First-principles data

[MACE-MPA-0 (machine-learned potential)] BiFe (space group Cmcm, no. 63) (remark: not the ground state; doubtful: it relaxed to a cell whose proportions differ from the given one's by over 8%): average volume per atom = 21.2 Å3/atom
[PBE] ordered Hf0.25Zr0.5Ti0.25O2 (space group C222, no. 21), -3% biaxial strain in the (001) plane: average electron effective mass = 0.79 m_0
[PET-OMat-S (machine-learned potential)] TiMoN2 (space group P4/mmm, no. 123): average volume per atom = 9.9 Å3/atom
[PBE+D4] CuSr2O2Br2 (space group I4/mmm, no. 139), +2.4% biaxial strain in the (100) plane, other dimensions held: electronic density of states near the Fermi level (within about 0.2 eV) = 0.143 states/eV per atom, E(ε) − E(0) = 7.079 meV per atom, half-trace of the in-plane stress tensor (compression negative) = 2.208 GPa